Computed values

We ran HSE06 on r²SCAN+rVV10 geometries on antipolar orthorhombic (Pbca) ZrO2 co-doped with 6.25 cat.% Si and 6.25 cat.% Ti (relaxed lattice parameters and positions (zero stress), one Zr28Si2Ti2O64 SQS, no configurational averaging) (remark: not checked against measurements; the monoclinic phase is strongly distorted) and found that its relative energy with respect to the monoclinic phase is 103.9 meV per formula unit.